Calculated properties

Formula	Symmetry	Method	Remark	DOS near E$_F$ (about ±0.2 eV) [states/eV per atom]
BaAu$_2$Si	P6$_3$/mmc, no. 194	GGA-PBEsol	doubtful: the average over energy may be far from the value at the Fermi level itself, and can even change the other way	0.446